Computed values

compound, system, theory, remark, result
bare W(110), "reaction [C6H5N]H* + LaCp3 → [C6H5N]La(C5H5)2* + CpH (LaCp3 = tris(cyclopentadienyl)lanthanum) at a full inhibitor layer of aniline (bound by aniline → C6H6N* + ½ H2; 2.7 per nm²), 1.48 nm² cell", rev-vdW-DF2//r2SCAN+rVV10, not checked against measurements, "transition-state energy relative to the separated reactants 0.56 eV; energy barrier with respect to the adsorbed state 1.55 eV; ΔEr for forming the adsorbed products from the non-interacting reactants 0.00 eV; overall reaction energy, separated reactants to separated products 0.60 eV"
a-SiO2 slab with 4.1 surface OH per nm², "reaction O-H* + Mo(MeCp)(CO)2(NO) → O-Mo(CO)2(NO)* + MeCpH (Mo(MeCp)(CO)2(NO) = dicarbonyl(methylcyclopentadienyl)(nitrosyl)molybdenum) at a full inhibitor layer of bis(dimethylamino)dimethylsilane (bound by SiMe2(NMe2)2 + H* → SiC4H12N* + C2H7N; 2.1 per nm²), surface cell area 1.45 nm²", optB88-vdW//r2SCAN+rVV10, "not checked against measurements; from a constrained structure, not a true saddle; one patch of a glass that a learned potential made; the slab has a lower form", "transition-state energy relative to the separated reactants 0.81 eV; energy barrier with respect to the adsorbed state 1.83 eV; change in transition-state energy on inhibition, inhibited minus uninhibited, most favourable site on each surface 0.39 eV"
bare Cu(111) surface, "reaction Mo(PhEt)2 → Mo(PhEt)* + PhEt* (Mo(PhEt)2 = bis(ethylbenzene)molybdenum), surface cell area 1.48 nm²", r2SCAN+rVV10, this method missed its lab check on barriers; a structure isn't fully relaxed; the path was followed in a higher electronic state; the saddle covers only part of the step, transition-state energy relative to the separated reactants -0.18 eV
bare TiN(100), "reaction Mo(cht)(CO)3 → C10H7MoO3* + H* (by C-H scission, on the surface's metal atoms; Mo(cht)(CO)3 = tricarbonyl(cycloheptatriene)molybdenum) at a full inhibitor layer of ethanol (bound by EtOH → C2H5O* + ½ H2; 6.7 per nm²), 1.78 nm² cell", rev-vdW-DF2//r2SCAN+rVV10, "not checked against measurements; from a constrained structure, not a true saddle; other bonds change too", "transition-state energy relative to the separated reactants 2.98 eV; change in transition-state energy on inhibition, inhibited minus uninhibited, most favourable site on each surface 3.14 eV"
a-HfO2 slab with 6.7 surface OH per nm², "reaction O-[C3H9Si]* + Y(MeCp)3 → O-Y(MeCp)2* + [C3H9Si]MeCp (Y(MeCp)3 = tris(methylcyclopentadienyl)yttrium) at a full inhibitor layer of (dimethylamino)trimethylsilane (bound by SiMe3(NMe2) + H* → SiC3H9* + C2H7N; 2.5 per nm²), less one molecule per cell,, surface cell area 1.19 nm²", r2SCAN+rVV10, not checked against measurements; a higher saddle may lie on the way; a spectator ligand has slipped on or left its metal; one patch of a glass that a learned potential made, transition-state energy relative to the separated reactants 2.51 eV; energy barrier with respect to the adsorbed state 3.60 eV
bare Ru(0001), "reaction [C6H5FN]* + Ru(tmm)(CO)3 → [C6H5FN]Ru(tmm)(CO)2* + CO (Ru(tmm)(CO)3 = tricarbonyl(trimethylenemethane)ruthenium) at a full inhibitor layer of FC6H4NH2 (bound by FC6H4NH2 → C6H5NF* + ½ H2; 2.5 per nm²), less one molecule per cell,, 1.57 nm² cell", r2SCAN+rVV10, "not checked against measurements; from a constrained structure, not a true saddle", transition-state energy relative to the separated reactants 0.56 eV; energy barrier with respect to the adsorbed state 1.12 eV
a-Al2O3 slab with 7.2 surface OH per nm², "reaction [C8H17O3P]H* + MoO2Cl2 → [C8H17O3P]MoO2Cl* + HCl at a full inhibitor layer of octylphosphonic acid (bound by OctPO3H2 → OctPO3H2*; 4.5 per nm²), surface cell area 1.11 nm²", optB88-vdW//r2SCAN+rVV10, "not checked against measurements; from a constrained structure, not a true saddle; one patch of a glass that a learned potential made; the constraint may raise the top; the products lie above the transition state; the reference layer relaxed to a lower form; the slab has a lower form", transition-state energy relative to the separated reactants 0.88 eV